Simulation summary

Calculations on rock salt GaP with hybrid DFT (HSE06) yield a formation enthalpy of -0.01 eV atom⁻¹. In experiments on GaP (sphalerite, F-43m), the formation enthalpy is -24.4 kcal/mol (298 K, dissociation pressure). With SG4, we obtain for ordered Hf1.5Ti0.5BiP (P3m1, no. 156) a formation enthalpy of -0.90 eV atom⁻¹. With r²SCAN+SOC, we obtain for CsSrGaCl6 (P312) a formation enthalpy of -2.02 eV atom⁻¹. With r²SCAN+rVV10, we obtain for FeHfIrZn (F-43m, no. 216) (remark: doubtful: the run may have ended in a false, metastable or unconverged electronic or spin state) a formation enthalpy of -0.33 eV atom⁻¹. With r²SCAN+SOC, we obtain for Ag4BaPd2 (I4/mmm, no. 139) a formation enthalpy of -0.20 eV atom⁻¹. Calculations on V5Zn (Cmmm, no. 65) with r²SCAN+D3(BJ)-ATM yield a formation enthalpy of 0.00 eV atom⁻¹. Calculations on Al2Ba2O6Sr (C2/m, no. 12) with DFT-PBEsol yield a formation enthalpy of -2.75 eV atom⁻¹. Calculations on chalcopyrite ZnSiAs2 (I-42d) with PET-OMAD-S (machine-learned potential) yield a formation enthalpy of -0.17 eV atom⁻¹. When it is measured, the formation enthalpy is -92.9 kJ/mol. With LAK, we obtain for AgCuScSi (F-43m, no. 216) a formation enthalpy of -0.04 eV atom⁻¹. Calculations on AgAl3Ti4 (Pmmm, no. 47) with SOGGA yield a formation enthalpy of -0.30 eV atom⁻¹. With r²SCAN+rVV10, we obtain for WNb2S2Se4 (P3m1) a formation enthalpy of -0.84 eV atom⁻¹. Calculations on B4TaZr (P6/mmm, no. 191) with DFT (LDA) yield a formation enthalpy of -0.93 eV atom⁻¹.